Simulation summary

monoclinic hafnia, N in an interstitial position, charge -1, at a 3-fold site of O, C1 symmetry, local vibrational mode: the only one, mainly a stretch of O-N
functional: r2SCAN
remark: its lab check passed, but had no case like this; the structure may be metastable in r2SCAN
mode frequency (harmonic): 886 1/cm
localised-mode wavenumber in the harmonic approximation for ¹⁵N rather than ¹⁴N on the defect's N site: 871 1/cm
harmonic vibrational frequency with ¹⁸O substituted for ¹⁶O at an O site 1.50 Å from the defect N atom: 863 1/cm

(111) face of silicon with one hydrogen atom chemisorbed on each outermost atom, gain peak (mostly the C-H stretch of CH2 bonded to C and N; the higher in wavenumber of 2 such) in the infrared difference spectrum (after less before, reacting groups only, field normal to the surface, 20 cm-1 line width) of the step Si-H* + Hf(NEtMe)4 → Si-Hf(NEtMe)3* + HNEtMe, 1.2 nm² cell
functional: r²SCAN+rVV10
remark: the product may have lower forms
harmonic normal-mode frequency: 3043 1/cm

quartz (silica) (space group P3221), F substitutional on O neighboring a C substitutional on Si, charge 0, C1 symmetry, local vibrational mode: the 2nd highest of 4, mainly a stretch of Si-F, in a phonon gap
functional: RPBE at r²SCAN's lattice
remark: its lab check passed, but had no case like this
mode frequency (harmonic): 912 1/cm

beta-Si3N4 (space group P63/m), Hf on Si's site next to Si on N's site, charge +3, Cs symmetry, local vibrational mode: the 2nd highest of 3 found about its light atoms, mostly of atoms other than the defect's Si, in a phonon gap
functional: HSE06 at r²SCAN's lattice
remark: its lab check passed, but had no case like this; further local modes may be missing; may lie within the host's longitudinal optical band
mode frequency (harmonic): 769 1/cm

AlN(10-10), with one NH2 on each top Al and one H on each top N, band of the Al-N stretch of NH2 bonded to Al (mixed with the rock of NH2 bonded to Al; motion of the slab's own bonds; the higher in wavenumber of 2 such; one mode per cell) at the reacting site before the step N-H* + Hf(NMe2)4 → N-Hf(NMe2)3* + HNMe2, 0.9 nm² cell
functional: rev-vdW-DF2
harmonic normal-mode frequency: 745 1/cm

gaseous GeOBr2⁻, doublet, anion of: dibromooxogermanium
functional: ωB97X-D3(BJ)
vibrational wavenumber in the harmonic approximation (mode 1 out of 6, lowest first): 79 1/cm
vibrational wavenumber in the harmonic approximation (mode 2 out of 6, lowest first): 157 1/cm
vibrational wavenumber in the harmonic approximation (mode 3 out of 6, lowest first): 167 1/cm
vibrational wavenumber in the harmonic approximation (mode 4 out of 6, lowest first): 242 1/cm
vibrational wavenumber in the harmonic approximation (mode 5 out of 6, lowest first): 250 1/cm
vibrational wavenumber in the harmonic approximation (mode 6 out of 6, lowest first): 876 1/cm

gaseous MoCl2Br⁻, quintet, anion of: bromodichloromolybdenum
functional: ωB97X-D3(BJ)
vibrational wavenumber in the harmonic approximation (mode 1 out of 6, lowest first): 11 1/cm
vibrational wavenumber in the harmonic approximation (mode 2 out of 6, lowest first): 78 1/cm
vibrational wavenumber in the harmonic approximation (mode 3 out of 6, lowest first): 80 1/cm
vibrational wavenumber in the harmonic approximation (mode 4 out of 6, lowest first): 215 1/cm
vibrational wavenumber in the harmonic approximation (mode 5 out of 6, lowest first): 325 1/cm
vibrational wavenumber in the harmonic approximation (mode 6 out of 6, lowest first): 353 1/cm

Ge(110) with adsorbed H covering the rest of the surface, band of the antisymmetric Si-H stretch of SiH3 bonded to Ge (2 modes per cell) at the reacting site after the step SiH4(g) → SiH3* + H* (at two bonded surface atoms (bare Ge and bare Ge)), 1.4 nm² cell
functional: r²SCAN+rVV10
remark: the product may have lower forms
ω_harm (intensity-weighted mean): 2224 1/cm
anharmonic vibrational frequency in the Morse approximation: 2147 1/cm
harmonic frequency with H replaced by D: 1606 1/cm